Simulation summary

HSE06 hybrid DFT predicts that the YNiAl2 (100) surface [Cmmm] (8.3 Å thick) has a workfunction of 4.1 eV.

HSE06 hybrid DFT predicts that the (110) surface of Hf5Pd3 [P4/mmm] (11.4 Å film) has a workfunction of 3.8 eV.

DFT (PBEsol) gives the La2AsSb (11-20) surface [P6_3/mmc] (11.0 Å thick) a workfunction of 3.4 eV.

DFT (PBEsol) predicts that the Zr2N (001) surface [I4_1/amd] (4.8 Å thick) has a workfunction of 3.0 eV.